Task: estimate the optB88-vdW result for Sc2PdGa2 (space group P4/mbm) (remark: doubtful: it includes the strain energy of another functional's geometry).
Answer: ΔH_f -0.75 eV atom⁻¹

Q: What does HSE06 hybrid DFT give for Ag2CuSnS4 (space group I-42m) (remark: doubtful: it includes the strain energy of another functional's geometry)?
A: The ΔH_f is -0.24 eV atom⁻¹.

Task: estimate the HSE06 hybrid DFT result for Al3B3Sb4As2 (space group P3m1) (remark: doubtful: it includes the strain energy of another functional's geometry).
Answer: ΔH_f 0.14 eV atom⁻¹

Q: What does DFT-LDA give for TaV3B4 (space group P-1) (remark: doubtful: it includes the strain energy of another functional's geometry)?
A: The ΔH_f is -0.88 eV atom⁻¹.